With LAK on r2SCAN geometries, we obtain for an H atom (of a hydroxyl; nearest O at 0.995 and 1.77 Å; its O has Zn at 2.00 Å (which has 4 O), Zn at 2.04 Å (4 O), In at 2.46 Å (6 O)) at interstitial H (charge +1; as a hydroxyl; nearest metals Zn at 2.5 Å, Zn at 2.5 Å, Zn at 2.6 Å, In at 2.7 Å and In at 3.2 Å) in amorphous oxide with a metal composition of In:Ga:Zn = 2:1:3 (remark: such values missed their lab check, which had only other elements; a learned potential made the glass; includes a lasting rearrangement of the glass) a NQCC C_Q for ²H of 0.206 MHz and an EFG tensor asymmetry of 0.01.
With HSE06 on r2SCAN geometries, we obtain for an H atom (neighbours Ga at 1.52 Å (which has 3 O); nearest O at 2.22 and 2.63 Å) at an O vacancy holding one H (charge -1; as H on metal; the missing O was bonded to 2 In and 2 Ga; nearest metals In at 1.8 Å, Ga at 2.0 Å, In at 2.1 Å, Ga at 2.5 Å and Ga at 3.7 Å) in a-InGaO (In:Ga = 1:2) (remark: such values missed their lab check, which had only other elements; a learned potential made the glass; metals trap two of the electrons, and in HSE06 such forms are almost never as stable as charge +1) a NQCC C_Q for ²H of 0.091 MHz and an EFG tensor asymmetry of 0.04.
Calculations on an H atom (neighbours Ga at 1.55 Å (which has 4 O), Ga at 2.05 Å (4 O); nearest O at 2.40 and 2.47 Å) at interstitial H (charge -1; as H on metal; nearest metals Ga at 1.6 Å, Ga at 2.1 Å, Ga at 2.5 Å, Ga at 3.0 Å and Ga at 3.7 Å) in a-GaZnO (Ga:Zn = 5:1) with r2SCAN (remark: such values missed their lab check, which had only other elements; a learned potential made the glass; usually not the lowest form at this charge; includes a lasting rearrangement of the glass) yield a NQCC C_Q for ²H of 0.074 MHz and an EFG tensor asymmetry of 0.27.
Calculations on an H atom (of a hydroxyl; nearest O at 0.988 and 1.94 Å; its O has Ga at 1.97 Å (which has 5 O), In at 2.13 Å (4 O), In at 2.60 Å (6 O)) at interstitial H (charge +1; as a hydroxyl; nearest metals Ga at 2.5 Å, In at 2.6 Å, In at 2.9 Å, In at 3.0 Å and In at 3.1 Å) in a-InGaO (In:Ga = 3:1) with r2SCAN (remark: such values missed their lab check, which had only other elements; a learned potential made the glass) yield a NQCC C_Q for ²H of 0.229 MHz and an EFG tensor asymmetry of 0.06.
With r2SCAN, we obtain for an H atom (of a hydroxyl; nearest O at 0.967 and 2.56 Å; its O has Zn at 2.01 Å (which has 5 O), Ga at 2.16 Å (5 O), In at 2.31 Å (5 O)) at interstitial H (charge -1; as a hydroxyl; nearest metals Zn at 2.4 Å, In at 2.5 Å, In at 2.5 Å, Ga at 2.7 Å and Ga at 2.7 Å) in amorphous oxide with a metal composition of In:Ga:Zn = 2:3:1 (remark: such values missed their lab check, which had only other elements; a learned potential made the glass; metals trap two of the electrons, and in HSE06 such forms are almost never as stable as charge +1) a NQCC C_Q for ²H of 0.291 MHz and an EFG tensor asymmetry of 0.02.
With LAK on r2SCAN geometries, we obtain for an H atom (neighbours Ga at 1.52 Å (which has 3 O); nearest O at 2.44 and 2.44 Å) at interstitial H (charge -1; as H on metal; nearest metals Ga at 1.5 Å, Ga at 2.6 Å, Ga at 2.7 Å, In at 2.8 Å and Ga at 3.1 Å) in a-InGaO (In:Ga = 1:5) (remark: such values missed their lab check, which had only other elements; a learned potential made the glass; usually not the lowest form at this charge; includes a lasting rearrangement of the glass) a NQCC C_Q for ²H of 0.093 MHz and an EFG tensor asymmetry of 0.09.
With r2SCAN, we obtain for an H atom (of a hydroxyl; nearest O at 0.983 and 1.78 Å; its O has In at 2.27 Å (which has 6 O), In at 2.31 Å (4 O), In at 2.32 Å (6 O)) at interstitial H (charge -1; as a hydroxyl; nearest metals Zn at 2.4 Å, In at 2.6 Å, In at 2.7 Å, Zn at 2.8 Å and In at 2.9 Å) in a-InZnO (In:Zn = 2:1) (remark: such values missed their lab check, which had only other elements; a learned potential made the glass; it may ionize in a larger cell; metals trap two of the electrons, and in HSE06 such forms are almost never as stable as charge +1; includes a lasting rearrangement of the glass) a NQCC C_Q for ²H of 0.237 MHz and an EFG tensor asymmetry of 0.06.
Calculations on an H atom (of a hydroxyl; nearest O at 0.978 and 2.08 Å; its O has In at 2.12 Å (which has 6 O), In at 2.25 Å (5 O), In at 2.61 Å (6 O); H at 1.77 Å) at an O vacancy holding two H (charge +2; as one H on metal and a hydroxyl; the missing O was bonded to 1 In and 2 Ga; nearest metals Ga at 1.9 Å, Ga at 2.2 Å, In at 2.8 Å, In at 3.4 Å and In at 3.5 Å) in amorphous oxide with a metal composition of In:Ga:Zn = 3:1:1 with HSE06 on r2SCAN geometries (remark: such values missed their lab check, which had only other elements; a learned potential made the glass) yield a NQCC C_Q for ²H of 0.260 MHz and an EFG tensor asymmetry of 0.02.
Calculations on an H atom (neighbours Zn at 1.64 Å (which has 3 O), Zn at 1.81 Å (3 O); nearest O at 2.67 and 2.72 Å) at an O vacancy holding one H (charge -1; as H on metal; the missing O was bonded to 2 In and 2 Zn; nearest metals Zn at 1.8 Å, Zn at 2.0 Å, In at 2.3 Å, In at 2.7 Å and Zn at 3.4 Å) in a-InZnO (In:Zn = 1:5) with r2SCAN (remark: such values missed their lab check, which had only other elements; a learned potential made the glass; it may ionize in a larger cell; metals trap two of the electrons, and in HSE06 such forms are almost never as stable as charge +1) yield a NQCC C_Q for ²H of 0.060 MHz and an EFG tensor asymmetry of 0.30.
With r2SCAN, we obtain for an H atom (neighbours In at 1.82 Å (which has 5 O), In at 1.90 Å (5 O); nearest O at 2.50 and 2.66 Å) at interstitial H (charge -1; as H on metal; nearest metals In at 1.8 Å, In at 1.9 Å, Zn at 2.2 Å, Zn at 3.5 Å and In at 3.5 Å) in a-InZnO (In:Zn = 5:1) (remark: such values missed their lab check, which had only other elements; a learned potential made the glass; usually not the lowest form at this charge) a NQCC C_Q for ²H of 0.065 MHz and an EFG tensor asymmetry of 0.27.
With LAK on r2SCAN geometries, we obtain for an H atom (of a hydroxyl; nearest O at 0.972 and 2.08 Å; its O has In at 2.17 Å (which has 6 O), In at 2.40 Å (5 O), In at 2.47 Å (6 O)) at an O vacancy holding two H (charge +2; as one H on metal and a hydroxyl; the missing O was bonded to 2 In and 1 Ga; nearest metals Ga at 1.8 Å, In at 2.3 Å, In at 2.9 Å, In at 3.7 Å and Ga at 3.7 Å) in a-InGaO (In:Ga = 1:1) (remark: such values missed their lab check, which had only other elements; a learned potential made the glass) a NQCC C_Q for ²H of 0.277 MHz and an EFG tensor asymmetry of 0.03.
Calculations on an H atom (of a hydroxyl; nearest O at 0.970 and 2.19 Å; its O has Zn at 1.89 Å (which has 4 O), Zn at 1.98 Å (4 O)) at interstitial H (charge -1; as a hydroxyl; nearest metals Zn at 2.4 Å, Zn at 2.4 Å, Zn at 2.6 Å, Zn at 2.7 Å and Zn at 3.2 Å) in a-GaZnO (Ga:Zn = 1:1) with HSE06 on r2SCAN geometries (remark: such values missed their lab check, which had only other elements; a learned potential made the glass; metals trap two of the electrons; includes a lasting rearrangement of the glass) yield a NQCC C_Q for ²H of 0.288 MHz and an EFG tensor asymmetry of 0.04.